Simulation summary

1. Mg3Co5Ni4B6 (P2): r²SCAN enthalpy of formation -0.29 eV atom⁻¹
2. Nb3CuGa2 (Cmcm), spin-unpolarized: r²SCAN enthalpy of formation -0.17 eV atom⁻¹
3. Tl2Cu3O4 (I4/mmm): r²SCAN enthalpy of formation -0.67 eV atom⁻¹
4. Hf2BN (Cmcm): PBE enthalpy of formation -1.21 eV atom⁻¹
5. MgTiCu2 (P4/nmm): r²SCAN enthalpy of formation -0.08 eV atom⁻¹
6. Sc2BeB5 (R-3m): PBE enthalpy of formation -0.63 eV atom⁻¹
7. KLiSiF6 (P312): r2SCANh enthalpy of formation -3.43 eV atom⁻¹
8. CaCuSn (Pnma): PBE enthalpy of formation -0.46 eV atom⁻¹
9. CuNi2O3 (Cmcm): r²SCAN enthalpy of formation -1.01 eV atom⁻¹
10. MgGeO3 ilmenite: r2SCAN0 enthalpy of formation -2.38 eV atom⁻¹; vs expt.: MgGeO3 (phase not stated): formation enthalpy -1208.3 kJ/mol, or -2.5046 eV/atom (298 K)
11. RbHgI3 (R-3): r²SCAN enthalpy of formation -0.83 eV atom⁻¹
12. Cs3PdSb (Cmcm): r²SCAN enthalpy of formation -0.36 eV atom⁻¹
13. ScTaFeSi2 (C2/m): r²SCAN enthalpy of formation -0.58 eV atom⁻¹
14. K5Ag3F12 (R-3): r²SCAN enthalpy of formation -2.17 eV atom⁻¹
15. SrLaFeO4 (I4mm): r²SCAN enthalpy of formation -2.86 eV atom⁻¹
16. NaLaVO4 (P4/nmm): r2SCAN+U enthalpy of formation -2.92 eV atom⁻¹
17. CsAuBrCl2 (P4/mmm): r2SCAN+rVV10 enthalpy of formation -1.22 eV atom⁻¹
18. CsRbAu2 (P-3m1): PBE enthalpy of formation -0.26 eV atom⁻¹
19. double perovskite La2MnCrO6: PBE enthalpy of formation -2.67 eV atom⁻¹
20. Sr3V2Re2O12 (P4/mmm): r2SCAN+U enthalpy of formation -2.61 eV atom⁻¹
21. MnNiGe (P4/nmm): r2SCAN+rVV10 enthalpy of formation -0.31 eV atom⁻¹
22. Pr2CoAlO6 (C2/m): r²SCAN enthalpy of formation -3.03 eV atom⁻¹
23. Sr2MgP2 (Cmc2_1): r²SCAN enthalpy of formation -1.23 eV atom⁻¹
24. B2 NiGa (Pm-3m): PBE enthalpy of formation -0.35 eV atom⁻¹; vs expt.: formation enthalpy -91 kJ/mol (B2)
25. Cs2LuBr5 (Pnma): HSEsol enthalpy of formation -2.06 eV atom⁻¹
26. Cu2SiSe3 (Cmc2_1): HSE06 enthalpy of formation -0.42 eV atom⁻¹
27. Ge2PoO6 (C2/c), spin-unpolarized: r2SCAN+rVV10 enthalpy of formation -1.61 eV atom⁻¹
28. MnCO3 (Pnma): r2SCAN+U enthalpy of formation -1.72 eV atom⁻¹; vs expt.: MnCO3 (rhodochrosite, R-3c): formation enthalpy -1.843 eV/atom (298 K)
29. Tl2HgCl4 (P4/mmm): r2SCAN+rVV10 enthalpy of formation -0.99 eV atom⁻¹
30. MgOsSi (Pnma): r²SCAN enthalpy of formation -0.38 eV atom⁻¹
31. LuTa3B5 (Cmcm): PBE enthalpy of formation -0.76 eV atom⁻¹
32. TiNbS4 (C2/m): r2SCAN+rVV10 enthalpy of formation -1.35 eV atom⁻¹